Calculated properties

We ran HSEsol on BiAlB₂O₆ (No. 5) and found that its calculated bandgap is 5.6 eV.